DFT results

## bulk diffusion of Ga in fcc Au
GGA-PBEsol results
remark: the same calculation in r2SCAN missed its lab check
substitutional Ga energy relative to the most stable Ga site there: 0.00 eV
E(Ga_Au + V_Au pair) − E(most stable Ga state there): 0.52 eV

## reaction IrOBr<sub>2</sub>⁺(g) → IrOBr⁺(g) + Br(g)
ωB97M-V//ωB97X-D3(BJ) results
remark: not checked against measurements
ΔE<sub>diss</sub>(0 K): 2.83 eV

## wurtzite GaN with Sc on 8.33% of the cation sites, (0001) film at +2% biaxial strain, one quasi-random Ga44Sc4N48 cell
r²SCAN+rVV10 results
remark: not checked against measurements
cell length a: 3.270 Å
lattice parameter c: 5.124 Å

## a free-standing (001) film of 6 cation layers cut from polar orthorhombic (Pca21) HfO2, polar axis c, with 1 H2O taken up on each face and 1 × (H⁺ taken off on the positive face and H⁺ added on the negative face) per 26 Å² cell
r²SCAN+rVV10 results
remark: not checked against measurements
surface energy γ (mean of both faces, relative to the crystal and free H2O at 0 K): 0.91 J/m^2
energy measured from the monoclinic (P21/c) bulk and a reservoir of free H<sub>2</sub>O at 0 K: 293.5 meV per cation
E(parent bulk) − E(monoclinic P21/c bulk): 44.8 meV per cation

## amorphous InGaZnO4, O atom (bonded to 1 Ga and 2 Zn; to 1 In, 1 Ga and 2 Zn without the defect; 3.24 Å from the defect) at an O vacancy holding two H (charge +2; as one H on metal and a hydroxyl; the missing O was bonded to 3 In and 1 Zn; nearest metals In at 1.8 Å, Zn at 2.0 Å, In at 2.4 Å, In at 2.6 Å and Ga at 3.5 Å)
r²SCAN results
remark: such values missed their lab check; a learned potential made the glass; includes a lasting rearrangement of the glass
electric quadrupole coupling constant C_Q of the O-17 nucleus: 3.79 MHz
η (EFG): 0.53

## Si-terminated hexagonal MoSi<sub>2</sub>(10-11) with one Mo atom 1.7 Å below the surface replaced by Cu
rev-vdW-DF2 results
remark: this method missed its lab check on pure metals
substitution energy E<sub>sub</sub> (Cu on the Mo site, elemental solid reference states): 1.90 eV
segregation energy relative to the equivalent site 4.6 Å below the surface (negative if this site is favored): -0.83 eV

## aqueous conversion of [Bi(C2H6O7P2)(H2O)6]⁺ (dodecahedral, singlet, ligand bound by 2 phosphoryl O, protonated at alcohol O and phosphoryl O ×2) to [Bi(C2H6O7P2)(H2O)5]⁺ (pentagonal bipyramidal, singlet, ligand bound by 2 phosphoryl O, protonated at alcohol O and phosphoryl O ×2), balanced by liquid water; ligand, in any protonation state: 1-hydroxyethane-1,1-diphosphonate
LC-ωPBE-D3(BJ)/SMD//B3LYP-D4 with no outer waters results
remark: not checked against measurements
standard Gibbs energy difference (products − reactants) at 25 °C: -12.4 kJ/mol

## hydroxylated α-Al<sub>2</sub>O<sub>3</sub>(0001) surface with 15.3 bridging OH groups per nm², surface O atom (bonded to 2 H and 2 Al; donating 3 H bonds to O, donating an H bond to S; level with the adsorbate-free surface's top heavy atom) beside reacted MeSO3H (split into CH3O3S (with no bond to the surface) and H (on O)), surface concentration Γ = 0.73 nm⁻²
r²SCAN on r²SCAN+rVV10 geometries results
remark: other products may be lower
ground-state q<sub>Bader</sub>(O): -1.49 e
Q<sub>Bader</sub> of O (final state, incl. core-hole charge): -0.95 e

## NaMo<sub>6</sub>Se<sub>8</sub> (R-3), r²SCAN geometry
r²SCAN + Boltzmann transport with a constant mean free path results
remark: this method missed its lab check
apparent carrier density 1/(e·abs(⟨R<sub>H</sub>⟩)) at 295 K: 0.631 ×10²² cm⁻³
Hall mobility at 295 K divided by the mean free path in nm: 2.08 cm² V⁻¹ s⁻¹

## gas-phase reaction ZnCl2(PMe3) → ZnCl2 + PMe3
ωB97M-V//PBE0-D3(BJ) results
remark: not checked against measurements
BDE_298: 94.0 kJ/mol
ΔG (298 K, 1 bar): 58 kJ/mol
ΔG (500 K, 1 bar): 31 kJ/mol
ΔG (700 K, 1 bar): 4 kJ/mol

## CCCC* on Si-terminated IrSi(011) (setting with b < a < c)
rev-vdW-DF2 results
remark: this method missed its lab check
formation energy ΔE<sub>f</sub> with respect to gaseous CH<sub>4</sub> and H<sub>2</sub>: 8.26 eV

## clean MgO(100), etch step *MgBr + HBr(g) → *MgBr-Br + H (on 1 O) (HBr splitting its H-Br bond; once the site has reacted with 1 HBr), periodic slab with a lateral area of 1.41 nm²
RPBE//r²SCAN+rVV10 results
remark: not checked against measurements; a barrierless path may exist; a lower path may exist
E(TS) − E(adsorbed reactants): 0.36 eV
transition-state energy minus the sum of the isolated reactant energies: 0.08 eV

## elemental tantalum (Im-3m), Pd_Ta at the (112) CTB, after a lateral shift from the ideal structure
r²SCAN results
QTAIM charge of Pd in the site adjacent to the fault plane: -1.30 e
nearest-neighbour distance of Pd at the site closest to the fault plane: 2.827 Å
palladium Bader net charge away from the fault (bulk-like site): -1.34 e
d<sub>NN</sub>(Pd) far from the fault: 2.862 Å
relaxation volume at a bulk-like site far from the fault plane: -3.9 Å^3

## Cu(111) (clean surface), reaction SiMe3Cl → C3H8ClSi* + H* (by C-H scission; SiMe3Cl = chlorotrimethylsilane), lateral cell area: 0.88 nm²
r²SCAN+rVV10 results
d<sub>TS</sub>(C–H) of the bond cleaved in the reaction: 1.70 Å
lower bound on the imaginary frequency along the reaction coordinate at the transition state: 1021 cm^-1

## α-gallium sesquioxide, boron interstitial, each chemical potential set to the energy per atom of the pure element
rev-vdW-DF2 with HSE06 band edges results
remark: a lower state may be missing; not checked against measurements
energy of defect formation with the Fermi level at the gap centre: -2.21 eV
favoured charge state with the Fermi energy at the middle of the band gap: 3 e

## zinc blende Ge<sub>0.5</sub>Si<sub>0.5</sub>, vacant Ge lattice site, ordered structure, +2 charge state, electron-phonon scattering neglected
HSE06 (partly with r²SCAN force constants) + T-matrix and Boltzmann transport results
remark: the same calculation in r2SCAN missed its lab check on dopants that give free carriers; rough, as it's largely extrapolated to long waves; from a small supercell, whose images affect the defect strongly; the real, disordered material conducts heat much less well; a lower structure may have been missed; this charge state may not be the stable one; rough, as an atom is too loosely held to be harmonic
κ<sub>lat</sub>(300 K) at a defect concentration of 1×10²¹ cm⁻³: 6.13 W/(m·K)

## cubic SiC (3C, F-43m) doped with 4.5×10²⁰ cm⁻³ Al (0.926% of the Si sites), periodic neutral impurities, r2SCAN lattice of the undoped host, spin-orbit coupling neglected
TASK on r²SCAN geometries results
remark: not checked against measurements
impurity potential seen by holes 0.05 eV from E<sub>V</sub> at a crystal momentum transfer of 0.48 Å⁻¹ (rms matrix element × V<sub>cell</sub>): 51 eV Å³

## Cu2O(100) with 5.6 bridging OH per nm² (a model of copper's native oxide), reaction Ru(tmm)(CO)3 → Ru(tmm)(CO)2* + CO (Ru(tmm)(CO)3 = tricarbonyl(trimethylenemethane)ruthenium) at a full inhibitor layer of butanethiol (bound by BuSH + OH* → C4H9S* + H2O; 5.6 per nm²), less one molecule per cell,, 1.43 nm² cell, gas at 10 Pa
transition-state theory on HSE06-D3(BJ)//r²SCAN+rVV10 results
remark: not checked against measurements; from a constrained structure, not a true saddle; with estimated vibrations
Arrhenius activation energy E<sub>a</sub> with the adsorbed state as initial state, T = 250 °C: 4.15 eV
log10 k<sub>fwd</sub> (k<sub>fwd</sub> in s⁻¹, adsorbed reactant) at 250 °C: -27.6
log10 of the fraction of impinging molecules that react at 250 °C: -41.1

## ZB gallium monoarsenide, titanium replacing gallium, ground-state configuration in each charge state
DD-r²SCAN results
lowest principal elastic dipole moment at charge 0 (positive sign: defect expands the lattice): 2.4 eV
intermediate principal elastic dipole component, charge 0 (sign convention: positive = expansive): 2.4 eV
elastic dipole tensor, max. principal value (q = 0, > 0 for expansion): 4.0 eV

## amorphous ternary oxide containing indium and gallium in a mole ratio of 1 to 5, Ga atom (bonded to 5 O; 3.31 Å from the defect) at interstitial H (charge -1; as a hydroxyl; nearest metals Ga at 2.6 Å, Ga at 2.6 Å, Ga at 2.7 Å, Ga at 2.8 Å and Ga at 2.8 Å)
LAK on r²SCAN geometries results
remark: such values missed their lab check; a learned potential made the glass; metals trap two of the electrons, and in HSE06 such forms are almost never as stable as charge +1; includes a lasting rearrangement of the glass; the sign means little, as η is near 1
C_Q(⁷¹Ga): 13.0 MHz

## gas-phase dissociative electron attachment e⁻ + GaCpCl2 → GaCl2⁻ + Cp
r²SCAN-D4//ωB97X-D3(BJ) results
remark: not checked against measurements
thermochemical threshold E<sub>th</sub>(0 K): -0.44 eV

## clean C54-TiSi<sub>2</sub>(001), O atom (bonded to 2 H, and to Ti of the surface) of intact adsorbed H2O, surface concentration Γ = 0.64 nm⁻²
r²SCAN+rVV10 results
remark: the thin slab distorts; the surface is metastable, as it has a lower form
interatomic distance between bonded O and H atoms: 0.97 Å
d(O–Ti_surf): 2.20 Å
vertical distance above the highest heavy atom of the adsorbate-free surface: 2.2 Å

## amorphous ternary oxide containing gallium and zinc in a mole ratio of 1 to 2, H atom (of a hydroxyl; nearest O at 1.010 and 1.58 Å; its O has Ga at 1.85 Å (which has 4 O), Zn at 1.97 Å (4 O)) at interstitial H (charge -1; as a hydroxyl; nearest metals Zn at 2.4 Å, Ga at 2.4 Å, Zn at 2.4 Å, Zn at 2.7 Å and Zn at 2.7 Å)
LAK on r²SCAN geometries results
remark: such values missed their lab check, which had only other elements; a learned potential made the glass; metals trap two of the electrons, and in HSE06 such forms are almost never as stable as charge +1
²H quadrupolar coupling constant (C_Q): 0.161 MHz
η (EFG): 0.10

## bond scission of adsorbed CH<sub>3</sub>CH<sub>2</sub>OH that gives CH<sub>3</sub>CH<sub>2</sub>O* and H* on nickel (111)
optB88-vdW//rev-vdW-DF2 results
remark: the same calculation in rev-vdW-DF2 missed its lab check
activation energy from the adsorbed reactant: 0.89 eV
E<sub>a</sub>,app (from the gas-phase reactant): 0.16 eV